Computed values

With r²SCAN+rVV10//rev-vdW-DF2, we obtain for the dissociation of SiClI* into SiI* and Cl* on the Si-terminated TiSi(210) surface (lattice parameters b < c < a) (remark: not checked against measurements) a Δ$_{r}$E for separately adsorbed species of 0.06 eV.

With HSE06, we obtain for Ga$_{\mathrm{Sb}}$ in rhombohedral Sb$_{2}$Te$_{3}$ (R-3m) (chemical potentials referenced to the elemental phases) (remark: an unsure finite-size correction; not checked against measurements) a midgap formation energy of -0.27 eV, a q minimizing the formation energy E$_{f}$(q) at E$_{F}$ = E$_{g}$/2 above the VBM of -2 e, a defect formation energy of the 0 charge state for E$_{F}$ at the valence band edge of -0.08 eV, a defect formation energy of the -1 charge state for E$_{F}$ at the valence band edge of 0.04 eV and a defect formation energy of the -2 charge state for E$_{F}$ at the valence band edge of 0.16 eV.

Calculations on an O atom (bonded to 1 In and 2 Ga; 2.96 Å from the defect) at an O vacancy holding two H (charge 0; as two H on metals; the missing O was bonded to 1 In, 2 Ga and 1 Zn; nearest metals Zn at 1.9 Å, Ga at 2.0 Å, In at 2.2 Å, Ga at 3.0 Å and Ga at 3.2 Å) in non-crystalline In–Ga–Zn oxide with [In]:[Ga]:[Zn] = 1:2:1 with r2SCAN (remark: not checked against measurements; a learned potential made the glass; includes a lasting rearrangement of the glass; with the core hole its sign may differ) yield an initial-state O 1s binding energy relative to the average for oxygen in the defect-free film of -0.01 eV and an initial-state oxygen 1s core-electron binding energy minus that of the same atom without the defect of -0.17 eV.

With LAK on r²SCAN geometries, we obtain for an O atom (bonded to 1 In and 3 Zn at 1.84 to 2.21 Å) in non-crystalline In–Ga–Zn oxide with [In]:[Ga]:[Zn] = 5:1:3 (defect-free, melt-quenched sample 1) (remark: such values missed their lab check; a learned potential made the glass) a C_Q (e²qQ/h) of ¹⁷O of -2.23 MHz.

With HSE06 on r²SCAN geometries, we obtain for an In atom (neighbours O at 2.12, 2.16, 2.17, 2.21, 2.24 and 2.26 Å; nearest metal Zn at 2.94 Å; 4.4 Å from the defect) at an O vacancy (charge +1; the missing O was bonded to 2 In, 1 Ga and 1 Zn; nearest metals Ga at 1.9 Å, In at 2.1 Å, Zn at 2.5 Å, In at 2.7 Å and Ga at 3.0 Å) in non-crystalline In–Ga–Zn oxide with [In]:[Ga]:[Zn] = 1:1:2 (remark: not checked against measurements; a learned potential made the glass; this method's Ga and In couplings were 30 to 70% too small in two measured radicals; the isotropic part lacks core polarization; this form is never the stable one in HSE06) a Fermi contact term for ¹¹⁵In of 64.1 MHz, a smallest-magnitude principal value of the ¹¹⁵In hyperfine tensor of 63.3 MHz, a principal ¹¹⁵In hyperfine coupling constant of intermediate magnitude of 63.6 MHz and a ¹¹⁵In A-tensor principal value (largest by absolute value) of 65.4 MHz.

With r²SCAN+rVV10, we obtain for a free-standing (001) film of 6 cation layers cut from polar orthorhombic (Pca21) HfO2 (polar axis c, with 2 NH3 taken up on each face per 26 Å² cell, faces named by its polarization as cut) (remark: not checked against measurements; the film left that phase as it relaxed, and what it became depends on the search) an effective coordination number (ECN) in cation layer 1, counting from the positively polarised face of 6.6, an effective coordination number (ECN) in cation layer 2, counting from the positively polarised face of 6.8, an effective coordination number (ECN) in cation layer 3, counting from the positively polarised face of 6.8, an effective coordination number (ECN) in cation layer 4, counting from the positively polarised face of 6.8, an effective coordination number (ECN) in cation layer 5, counting from the positively polarised face of 6.8 and an effective coordination number (ECN) in cation layer 6, counting from the positively polarised face of 6.6.

With ωB97M-V//ωB97X-D3(BJ), we obtain for gaseous BHMe (name: hydrido(methyl)boron) an E(cation, optimized) − E(cation, neutral geometry) of -1.07 eV.

Calculations on the N$_{\mathrm{O}}$-V$_{\mathrm{La}}$ associate in hexagonal La$_{2}$O$_{3}$ (charge +1, spin 1/2, on the O site with 4 La at a mean 2.39 Å, about C1 symmetry, nucleus: La with 7 O at 2.35 to 2.68 Å and 1 N at 3.24 Å, 3.24 Å from the atom with the most spin) with r²SCAN on HSE06 geometries (remark: the isotropic part lacks core polarization) yield an isotropic HFCC for lanthanum-139 of -1.10 MHz and a lanthanum-139 axial hyperfine parameter b (with A∥ = a + 2b) of 1.23 MHz.